Computed values

mBJ predicts that Ga3N8Y5 (C222) has a harmonic average of the effective mass of holes over crystal directions of 0.533 m0 and a median energy of optical transitions of 6.444 eV.
PBEsol+D3(BJ) predicts that Bi2MgO4 (C2/m) has a harmonic average of the effective mass of holes over crystal directions of 0.952 m0.
BLYP predicts that AgO3Ta (Pm-3m) (using the KTaO3 cell parameters) has a harmonic average of the effective mass of holes over crystal directions of 1.676 m0, a G_VRH of 87.87 GPa, a Young's modulus (Voigt–Reuss–Hill average) of 226.2 GPa, an elastic constant C11 of 353.6 GPa and an elastic constant C12 of 88.42 GPa.
GFN1-xTB (tight binding) predicts that 15R-CSi (R3m) (strained +1.5% in shear between [11-20] and [1-100]) has a harmonic average of the effective mass of holes over crystal directions of 1.043 m0, a ΔE vs. the undeformed cell of 1.088 meV atom⁻¹ and a shear stress σ_s of 2.060 GPa. In the lab, unstrained CSi (phase not stated) shows a hole mass of 1 m_e (mean value).
r2SCAN meta-GGA gives Hg2PbS6Zn3 (P1) (remark: doubtful) a harmonic average of the effective mass of holes over crystal directions of 1.249 m0.
PBEsol+D3 predicts that Xe (Fm-3m) (at p = 2 GPa) has a harmonic average of the effective mass of holes over crystal directions of 0.844 m0.
SOGGA predicts that AlLa2O6Sc (P-6m2) has a harmonic average of the effective mass of holes over crystal directions of 1.460 m0.
r2SCAN meta-GGA gives AuBr2ClNa2Rb2 (P2/m) (remark: doubtful) a harmonic average of the effective mass of holes over crystal directions of 1.101 m0.
DFT-LDA predicts that C6H2B2Cl2Se4 (P-1) ((001) plane strained biaxially by -1%) (remark: doubtful) has a harmonic average of the effective mass of holes over crystal directions of 2.671 m0.
HSE06 hybrid DFT gives C10H8Br2F2N2Pd (P-1) (remark: doubtful) a harmonic average of the effective mass of holes over crystal directions of 2.235 m0.
r2SCAN meta-GGA gives Al3AsTe4Zn (P1) a harmonic average of the effective mass of holes over crystal directions of 0.327 m0.
r2SCAN+rVV10 predicts that CBr2S4 (Pna21) has a harmonic average of the effective mass of holes over crystal directions of 1.933 m0.
DFT (PBEsol) gives CaCdMg2SeTe3 (P1) a harmonic average of the effective mass of holes over crystal directions of 0.397 m0 and an energy per atom referenced to the Immm atomic arrangement of 2.088 meV atom⁻¹.
rVV10 predicts that C6H6INO (P21) (at 1 GPa) has a harmonic average of the effective mass of holes over crystal directions of 1.382 m0.
rev-vdW-DF2 gives ordered LiMg0.5Cd0.5F3 (P4/mmm) (remark: doubtful) a harmonic average of the effective mass of holes over crystal directions of 0.859 m0.
r2SCAN meta-GGA gives Al2N5Sc2Y (C2/m) (biaxially strained by +1% in the (001) plane, cell otherwise fixed) a harmonic average of the effective mass of holes over crystal directions of 0.479 m0, a ΔE vs. the undeformed cell of 3.288 meV atom⁻¹ and an average in-plane stress (tensile positive) of 5.035 GPa.